Computed values

LAK on r2SCAN geometries run on P-4m2 GaAlAs2 with 3.4×10²⁰ C atoms/cm³ occupying 3.12% of the Al positions, ordered alloy, periodic array of neutral dopants, at the undoped r2SCAN lattice, no spin-orbit coupling (remark: not checked against measurements) finished: magnetic moment per dopant atom = 0.84 μB, on-site magnetic moment of carbon = 0.11 μB, magnetization on the sites adjacent to C = 0.18 μB
LAK on r2SCAN+rVV10 geometries run on HfS2 (P-3m1) with P on 5.56% of the S sites (1.7×10²¹ cm⁻³), bulk layered crystal, periodic array of neutral dopants, at the undoped r2SCAN+rVV10 lattice, no spin-orbit coupling (remark: not checked against measurements) finished: magnetic moment per dopant atom = 0.70 μB, on-site magnetic moment of phosphorus = 0.22 μB, magnetization on the sites adjacent to P = 0.02 μB
LAK on r2SCAN geometries run on P-4m2 InAlP2 with 6.8×10²⁰ Ge atoms/cm³ occupying 6.25% of the Al positions, ordered alloy, periodic array of neutral dopants, at the undoped r2SCAN lattice, no spin-orbit coupling (remark: not checked against measurements) finished: magnetic moment per dopant atom = 1 μB, on-site magnetic moment of germanium = 0.20 μB, magnetization on the sites adjacent to Ge = 0.31 μB
r2SCAN on r2SCAN+rVV10 geometries run on γ-InSe (R3m) with Zn on 6.25% of the In sites (1.1×10²¹ cm⁻³), bulk layered crystal, periodic array of neutral dopants, site beside 3 Se and 1 In (in its layer's lower half, along z), at the undoped r2SCAN+rVV10 lattice, site symmetry 3m, no spin-orbit coupling (remark: not checked against measurements; another form is close in energy, and other methods may prefer it) finished: magnetic moment per dopant atom = 0.31 μB, on-site magnetic moment of zinc = 0.01 μB, magnetization on the sites adjacent to Zn = 0.09 μB